Calculated properties

* triclinic TiPt2CuO7 (space group P-1): r2SCAN+U largest atomic moment 0.68 μB, magnetisation 0.00 T, lead of parallel spins over the best other order -1 meV per magnetic atom
* cubic Mg8Na12GeTe12 (space group Im-3): r2SCAN energy of formation -0.97 eV per atom
* rhombohedral BSe (boron monoselenide) (space group R3m): HSE06+D3 calculated least direct gap 3.87 eV, calculated band gap with spin-orbit coupling 2.40 eV, density 4.82 g/cm³, energy above competing phases 27 meV/atom
* thiospinel Rh2CoS4 (space group Fd-3m): r2SCAN+rVV10 largest atomic moment 2.06 μB, magnetisation 0.00 T, lead of parallel spins over the best other order -114 meV per magnetic atom
* orthorhombic PtGe2 (platinum digermanide) (space group Pnnm): r2SCAN calculated band gap 0.00 eV [observed: band gap 0 eV (metallic, no gap)]
* tetragonal NbInLaLiN4 (space group I-4): r2SCAN with independent particles and HSE06's gap, at 589 nm birefringence at 589 nm, if that lies below the direct gap 0.169, refractive index at 589 nm, if that lies below the direct gap 2.71
* tetragonal PdZn4O5 (space group P42/mmc): r2SCAN density 6.21 g/cm³, energy above competing phases 31 meV/atom, cohesive energy 3.81 eV/atom
* monoclinic GeSiF6 (space group C2/c): HSE06 calculated band gap 7.06 eV
* orthorhombic AlAgTeSe (space group I212121): r2SCAN+rVV10 density 5.22 g/cm³, energy above competing phases 27 meV/atom, cohesive energy 3.57 eV/atom
* cubic Be12Si8BAsO24 (space group P-43m): r2SCAN energy of formation -2.71 eV per atom
* rhombohedral Dy9H11S8 (space group R-3m), (10-11) surface plane: r2SCAN+rVV10 (remark: 4f levels left out) ionization potential 5.80 eV
* orthorhombic CuLa2SbSe4S (space group Pnma): r2SCAN+rVV10 energy above competing phases 48 meV/atom
* cubic MnLa (space group Pm-3m), double counting: following, bands: r2scan, kelvin: 600, wavelength: 5000: r2SCAN+DMFT at 600 K paramagnet's gap in DMFT's optics 0.0 eV, reflectance at 5000 nm by DMFT 85 %, absorption coefficient at 5000 nm by DMFT 28.3 per μm, weight of the conductivity under 0.5 eV by DMFT, as a share of the bands' 58 %, solar absorptance of a metal's flat surface by DMFT 41 %, daylight transmittance of a metal's 10 nm film by DMFT 31 %
* tetragonal GdVO4 (gadolinium orthovanadate) (space group I41/amd): HSE06 with independent particles Abbe number on HSE06's bands 31.8, electronic permittivity by independent particles on HSE06's bands 3.96, absorption coefficient at 193 nm on HSE06's bands 44.79 per μm
* monoclinic LuLi3At6 (space group C2): r2SCAN+rVV10 density 6.83 g/cm³
* orthorhombic ReMg2C2 (space group Pnma): r2SCAN net moment 0.00 μB per atom
* trigonal AlS3O9Cl3 (space group P-3), (11-20) surface plane: r2SCAN+rVV10 surface energy 0.06 J/m²
* Cs2LiBi (space group P63/mmc), temperature: 600, bands: hse06, carriers: holes, doping: 19: perturbation theory (r2SCAN) electronic permittivity, as AMSET was given it 6.9
* orthorhombic Pd3S (space group Cmcm), spin-orbit: if heavy: r2SCAN resistivity at 300 K of a square wire 8 nm wide in r2SCAN, with any correction for spin-orbit coupling 35.5 μΩ cm
* rhombohedral CuPt2Ba (space group R-3m), (0001) surface plane: r2SCAN work function 1.75 eV
* tetragonal MoO5S (space group P4/n): r2SCAN+U shear modulus 66 GPa, Young's modulus 158 GPa
* triclinic Ni7LiO8 (space group P-1), double counting: following, bands: r2scan, kelvin: 600: r2SCAN+DMFT at 600 K resistivity's change with a tenth of the assumed scattering rate 7 %, paramagnet's power factor at 600 K by DMFT 10.1 μW/(cm K²), paramagnet's electronic thermal conductivity at 600 K by DMFT 2.2 W/(m K)
* rhombohedral SiSF8 (space group R3): HSE06 calculated least direct gap 7.12 eV
* tetragonal Ni6ThCs2P6 (space group I4/mmm): r2SCAN bulk modulus 63 GPa